Computed values

## C₆H₈AuN₃ (C2/m)
r2SCAN+rVV10 shifted to the HSE06 gap results
refractive index at 589 nm (at 15° from a): 1.90
refractive index at 589 nm (at 33° from c): 1.99
refractive index at 589 nm (along b): 2.45

## Fe₆ZnGe₆ (P6/mmm)
r²SCAN results
permittivity at 633 nm (ε1): 0.33
permittivity at 633 nm (ε2): 25

## LaRhCu₂ (Pmmn)
r²SCAN results
field gradient Vzz (La): 12.0 ×10²¹ V/m²
field gradient's asymmetry (La): 0.65
quadrupole coupling size (La): 59.6 MHz
highest NQR line (La): 12.2 MHz
field gradient Vzz (Rh): 10.5 ×10²¹ V/m²
field gradient's asymmetry (Rh): 0.82

## Pd₆Au₅In (Immm)
r²SCAN results
nearest neighbours (Pd–In): 2.76 Å
nearest neighbours (Pd–Au): 2.78 Å

## FrBrF₄ (Immm)
r²SCAN results
mean Bader basin volume (Fr): 39.2 Å³
mean Bader basin volume (Br): 18.5 Å³
mean Bader basin volume (F): 16.1 Å³

## Na₄CdZnSi₄O₁₂ (C2)
HSE06 results
calculated band gap: 5.24 eV

## C₁₁H₁₆Cl₄ (P2₁)
r2SCAN+rVV10 results
energy of formation: -0.18 eV per atom

## YPd₄In₈ (I4/mmm)
r²SCAN results
mean Bader basin volume (Y): 18.1 Å³
mean Bader basin volume (Pd): 19.7 Å³
mean Bader basin volume (In): 20.8 Å³

## VRuGe (P-3m1)
r²SCAN results
wavelength (dip in reflectance): 530 nm
reflectance (dip in reflectance): 52 %

## Hf₃Ti₃Al₂ (Pmmm)
r²SCAN results
volume: 18.4 Å³ per atom

## MgAu₅ (C2/m)
r²SCAN results
reflectance (450 nm): 44 %
reflectance (550 nm): 73 %
reflectance (633 nm): 83 %
reflectance (650 nm): 84 %

## TlInPaCl₆ (P-31c)
HSE06 results
calculated least direct gap: 3.38 eV

## Ti₆N (P-31m)
r²SCAN results
reflectance (450 nm): 54 %
reflectance (550 nm): 57 %
reflectance (633 nm): 55 %
reflectance (650 nm): 55 %

## Mg3ZrNi4 (P4/mmm)
r²SCAN results
states at the Fermi level per eV per atom of its element (Zr 4d): 0.59
states at the Fermi level per eV per atom of its element (Ni 3d): 0.37

## LiSc₂SnO (P4/mmm)
r²SCAN results
interband ε2 (3 eV): 12
interband ε2 (5 eV): 7.5

## BaMgZn₂Al (I-4m2)
r²SCAN results
absorption of a small sphere in water (400 to 700 nm): 17 μm²/μm³
absorption of a small sphere in water (700 to 1350 nm): 5.8 μm²/μm³

## BaNi₃V₂O₈(OH)₂ (R-3m)
r2SCAN+U results
mean electron mass: 12.00 electron masses

## RaMnPoO₆ (P312)
r²SCAN results
energy above hull: 59 meV/atom
cohesive energy: 4.41 eV/atom
density: 6.75 g/cm³
formation energy with spin-orbit coupling: -1.678 eV/atom

## Ca₂Rh₃Ir₂B₄ (Fmmm)
r²SCAN results
quadrupole coupling size (B): 0.697 MHz
highest NQR line (B): 0.357 MHz

## Zr2Pt3Zn (P4mm)
r²SCAN results
mean interband ε2 from 800 to 2500 nm: 13

## Ti₈CO₄ (P-4m2)
r²SCAN results
field gradient Vzz (C): -0.40 ×10²¹ V/m²
field gradient's asymmetry (C): 0.00

## LaY₂Cu₄Ge₄ (Immm)
r²SCAN results
permittivity at 633 nm (ε1): 8.8
permittivity at 633 nm (ε2): 17

## C8H11N4NaO8 (P-1)
r2SCAN+rVV10 results
bulk modulus: 24 GPa

## BaNiH₆ (R-3m)
HSE06 results
calculated band gap: 3.20 eV